Computed values

silicon carbide (SiC) (P6$_{3}$mc, No. 186), Ga hopping between interstitial positions, 4H, triply positive by r²SCAN => 2D migration barrier in the (0 0 1) plane 1.61 eV, upper bound to the energy barrier for migration in three dimensions 2.76 eV